With r2SCAN+rVV10, we obtain for a hexagonal AuCaAs(11-24) slab [P6_3/mmc, hexagonal] a specific surface energy of 0.89 J/m^2.

Calculations on the (210) surface of Nb6NiCu [Pm-3] with r2SCAN meta-GGA yield a specific surface energy of 2.43 J/m^2.

Calculations on the (103) surface of Al2Ge2O7 [P2/m] with r2SCAN meta-GGA yield a specific surface energy of 1.23 J/m^2.

Calculations on a double perovskite RuErSr2O6(11-3) slab with r2SCAN meta-GGA (remark: perhaps lowered by a distortion) yield a specific surface energy of 1.32 J/m^2.

Calculations on an orthorhombic Co2MnO6H(010) slab [Pmn2_1, orthorhombic] with r2SCAN meta-GGA yield a specific surface energy of 1.11 J/m^2.

Calculations on a rhombohedral TiHfScMgO6(0001) slab [R3, rhombohedral] with r2SCAN meta-GGA (remark: may be polar) yield a specific surface energy of 1.42 J/m^2.

With r2SCAN+rVV10, we obtain for a monoclinic BiPt2NaFr3Sb3(100) slab [Pm, monoclinic] a specific surface energy of 0.25 J/m^2.

Calculations on a trigonal Cr2Se2IBr(10-14) slab [P3m1, trigonal] with r2SCAN+rVV10 (remark: may be polar) yield a specific surface energy of 0.49 J/m^2.

Calculations on the (001) surface of CrNb6O4 [P4/mmm] with DFT (PBEsol) yield a specific surface energy of 1.42 J/m^2.

With DFT (PBEsol), we obtain for a tetragonal tungsten hemiboride(211) slab [I4/mcm, tetragonal] a specific surface energy of 3.46 J/m^2.

Calculations on a monoclinic MgSb2S4(001) slab [C2/m, monoclinic] with r2SCAN+rVV10 yield a specific surface energy of 0.18 J/m^2.

Calculations on the (213) surface of Sc3HfH8 [I4/mmm] with r2SCAN meta-GGA yield a specific surface energy of 1.43 J/m^2.

With r2SCAN meta-GGA, we obtain for a monoclinic Co4Mn2SiAs(100) slab [P2_1/m, monoclinic] a specific surface energy of 1.26 J/m^2.

With r2SCAN meta-GGA, we obtain for the (100) surface of MnFe [Pmmn] a specific surface energy of 1.99 J/m^2.

Calculations on a cubic Ni8Fe12Mg3B6(111) slab [Fm-3m, cubic] with r2SCAN meta-GGA yield a specific surface energy of 2.16 J/m^2.

With r2SCAN meta-GGA, we obtain for a cubic GaGe14Sb(311) slab [F-43m, cubic] a specific surface energy of 1.04 J/m^2.

Calculations on a cubic Mn3SrO4(110) slab [P-43m, cubic] with r2SCAN meta-GGA yield a specific surface energy of 0.59 J/m^2.

Calculations on a hexagonal titanium carbosilicide(10-10) slab [P6_3/mmc, hexagonal] with r2SCAN meta-GGA yield a specific surface energy of 2.07 J/m^2.

With r2SCAN meta-GGA, we obtain for the (001) surface of TcMn2Os [P4/mmm] a specific surface energy of 2.64 J/m^2.

Calculations on a triclinic Rb4KBaMg8Ga8(NO)F48·2H2O(010) slab [P1, triclinic] with r2SCAN meta-GGA yield a specific surface energy of 0.68 J/m^2.

With r2SCAN meta-GGA, we obtain for a monoclinic Fe2GeO5(10-1) slab [P2/m, monoclinic] (remark: may be polar) a specific surface energy of 1.17 J/m^2.

Calculations on a tetragonal GaGe2Bi(100) slab [I-42d, tetragonal] with r2SCAN+rVV10 yield a specific surface energy of 0.73 J/m^2.

With r2SCAN+rVV10, we obtain for a cubic BiAuSr2(110) slab [Fm-3m, cubic] a specific surface energy of 0.67 J/m^2.

With r2SCAN meta-GGA, we obtain for an orthorhombic CoW2TiB3(113) slab [Cmcm, orthorhombic] (no spin) a specific surface energy of 3.48 J/m^2.

Calculations on the (20-1) surface of Pd5Se [C2/m] with r2SCAN meta-GGA yield a specific surface energy of 1.02 J/m^2.

With r2SCAN meta-GGA, we obtain for a cubic dititanium carbide(311) slab [Fd-3m, cubic] a specific surface energy of 2.63 J/m^2.

Calculations on a triclinic MoLi4O5(001) slab [P-1, triclinic] with r2SCAN meta-GGA yield a specific surface energy of 0.58 J/m^2.

With r2SCAN meta-GGA, we obtain for a rhombohedral CaPbB2O6(10-17) slab [R-3, rhombohedral] a specific surface energy of 0.92 J/m^2.

Calculations on the (110) surface of KTl2ScF6 [Fm-3m] with r2SCAN meta-GGA (remark: perhaps lowered by a distortion) yield a specific surface energy of 0.24 J/m^2.

Calculations on the (310) surface of Na2GeS3 [Cmc21] with r2SCAN meta-GGA (remark: perhaps lowered by a distortion) yield a specific surface energy of 0.33 J/m^2.

Calculations on the (114) surface of VFe [I4/mcm] with DFT (PBEsol) yield a specific surface energy of 2.61 J/m^2.

With r2SCAN meta-GGA, we obtain for a rhombohedral Al2NiGeO6(10-17) slab [R3, rhombohedral] (remark: may be polar) a specific surface energy of 1.91 J/m^2.